Calculated properties

Q: What does WC give for CoSn2 (Fm-3m) (+0.5% biaxial strain in the (001) plane)?
A: The theoretical band gap is 0.00 eV.

Q: What does evGW0@r2SCAN give for ZrSrTeO₆ (No. 149)?
A: The theoretical band gap is 5.47 eV.